Nb3Ti on amorphous ZrO2 by DFT-r2SCAN (remark: a learned potential made the glass) → electrode work function (WF) after interface cleavage 3.801 eV, unrelaxed work of separation 3.596 J m⁻²